First-principles data

PbZnTe<sub>2</sub> (lead zinc telluride) (I4/mcm) (at a pressure of 4 GPa) was studied in DFT-LDA, where its atomic volume equals 24.9 Å^3/atom.
CsCl-type AuCs (+2% [110] uniaxial strain, lateral dimensions fixed) was studied in B3LYP, where its theoretical minimum direct band gap equals 2.669 eV.